Sr-Ir-In compound SrIrIn4 [Pmma], electrons in the conduction band by r2SCAN+SOC (remark: The undoped crystal's own electrons and holes change the coefficient by 10 μV/K or more up to 10²¹ per cm³ at 300 K, up to 10²¹ at 600 K and up to 10²¹ at 900 K, and the second set's often at heavier doping and lower temperature too. Those values, of which some even have their sign reversed, hang on the overlap, and on giving electrons and holes the same relaxation time) → Seebeck coefficient at 900 K and a carrier concentration of 1e+18 cm⁻³ 7 μV/K, Seebeck coefficient at 900 K and a carrier concentration of 1e+19 cm⁻³ 7 μV/K, Seebeck coefficient at 900 K and a carrier concentration of 1e+20 cm⁻³ 8 μV/K, Seebeck coefficient at 900 K and a carrier concentration of 1e+21 cm⁻³ 9 μV/K
zinc monosulfide [P3m1], electrons in the conduction band by HSE06+SOC → Seebeck coefficient at 900 K and a carrier concentration of 1e+18 cm⁻³ -432 μV/K, Seebeck coefficient at 900 K and a carrier concentration of 1e+19 cm⁻³ -241 μV/K, Seebeck coefficient at 900 K and a carrier concentration of 1e+20 cm⁻³ -87 μV/K
GaC4N2H4Cl3 [C2/c], holes by HSE06+SOC → Seebeck coefficient at 900 K and a carrier concentration of 1e+18 cm⁻³ 837 μV/K, Seebeck coefficient at 900 K and a carrier concentration of 1e+19 cm⁻³ 639 μV/K, Seebeck coefficient at 900 K and a carrier concentration of 1e+20 cm⁻³ 440 μV/K, Seebeck coefficient at 900 K and a carrier concentration of 1e+21 cm⁻³ 242 μV/K
strontium zinc tantalate [P-3m1], holes by HSE06+SOC → Seebeck coefficient at 900 K and a carrier concentration of 1e+18 cm⁻³ 875 μV/K, Seebeck coefficient at 900 K and a carrier concentration of 1e+19 cm⁻³ 677 μV/K, Seebeck coefficient at 900 K and a carrier concentration of 1e+20 cm⁻³ 478 μV/K, Seebeck coefficient at 900 K and a carrier concentration of 1e+21 cm⁻³ 280 μV/K
copper magnesium tin sulfide Cu2MgSn3S8 [R-3m], holes by HSE06+SOC → Seebeck coefficient at 900 K and a carrier concentration of 1e+18 cm⁻³ 782 μV/K, Seebeck coefficient at 900 K and a carrier concentration of 1e+19 cm⁻³ 592 μV/K, Seebeck coefficient at 900 K and a carrier concentration of 1e+20 cm⁻³ 394 μV/K, Seebeck coefficient at 900 K and a carrier concentration of 1e+21 cm⁻³ 197 μV/K
Ba3BN3 [P4/mmm], holes by r2SCAN+SOC (remark: The undoped crystal's own electrons and holes change the coefficient by 10 μV/K or more up to 10¹⁸ per cm³ at 600 K and up to 10¹⁹ at 900 K, and the second set's often at heavier doping and lower temperature too. Those values hang on the gap, and on giving electrons and holes the same relaxation time. r2SCAN usually makes a gap too narrow. HSE06 gives these bands a gap of 1.31 eV) → Seebeck coefficient at 900 K and a carrier concentration of 1e+18 cm⁻³ 20 μV/K
rubidium copper bromide RbCu2Br3 [Cmcm], holes by HSE06+SOC (remark: The holes are so heavy that they may hop rather than move in bands, which the calculation assumes) → Seebeck coefficient at 900 K and a carrier concentration of 1e+18 cm⁻³ 843 μV/K, Seebeck coefficient at 900 K and a carrier concentration of 1e+19 cm⁻³ 645 μV/K, Seebeck coefficient at 900 K and a carrier concentration of 1e+20 cm⁻³ 447 μV/K, Seebeck coefficient at 900 K and a carrier concentration of 1e+21 cm⁻³ 249 μV/K
RuSbAs [Pmn2_1], electrons in the conduction band by HSE06+SOC → Seebeck coefficient at 900 K and a carrier concentration of 1e+18 cm⁻³ -52 μV/K
YNbN2 [P63/mmc], electrons by HSE06+SOC → Seebeck coefficient at 900 K and a carrier concentration of 1e+18 cm⁻³ -1 μV/K
Nb-Fe-Pt-Sn compound Nb2FePtSn2 [I-42d], electrons in the conduction band by HSE06+SOC → Seebeck coefficient at 900 K and a carrier concentration of 1e+18 cm⁻³ -565 μV/K, Seebeck coefficient at 900 K and a carrier concentration of 1e+19 cm⁻³ -431 μV/K, Seebeck coefficient at 900 K and a carrier concentration of 1e+20 cm⁻³ -244 μV/K, Seebeck coefficient at 900 K and a carrier concentration of 1e+21 cm⁻³ -110 μV/K
K3B6O10Cl [R3m], holes by HSE06+SOC (remark: The holes are so heavy that they may hop rather than move in bands, which the calculation assumes) → Seebeck coefficient at 900 K and a carrier concentration of 1e+18 cm⁻³ 872 μV/K, Seebeck coefficient at 900 K and a carrier concentration of 1e+19 cm⁻³ 673 μV/K, Seebeck coefficient at 900 K and a carrier concentration of 1e+20 cm⁻³ 475 μV/K, Seebeck coefficient at 900 K and a carrier concentration of 1e+21 cm⁻³ 276 μV/K
CdC7H2O6·3H2O [P1], holes by HSE06+SOC → Seebeck coefficient at 900 K and a carrier concentration of 1e+18 cm⁻³ 812 μV/K, Seebeck coefficient at 900 K and a carrier concentration of 1e+19 cm⁻³ 613 μV/K, Seebeck coefficient at 900 K and a carrier concentration of 1e+20 cm⁻³ 415 μV/K, Seebeck coefficient at 900 K and a carrier concentration of 1e+21 cm⁻³ 220 μV/K